Simulation summary

We ran DFT (PBEsol) on IrGe (space group Pnma) (r²SCAN meta-GGA geometry, axes labelled c, a, b from longest to shortest) and found that its product ρλ of resistivity and mean free path (constant mean free path, along a) is 18.3 ×10⁻¹⁶ Ω m², its product ρλ of resistivity and mean free path (constant mean free path, along b) is 7.75 ×10⁻¹⁶ Ω m², its product ρλ of resistivity and mean free path (constant mean free path, along c) is 11.5 ×10⁻¹⁶ Ω m² and its product ρλ of resistivity and mean free path (constant mean free path, from the conductivity's mean over directions) is 11.1 ×10⁻¹⁶ Ω m².